We ran DFT (LDA) on cubic KCs3Cl4 in Im-3m (remark: doubtful: the cell and its end members may not have kept one structure) and found that its energy of mixing from CsCl and KCl in the Pm-3m structure is 26.62 meV/atom.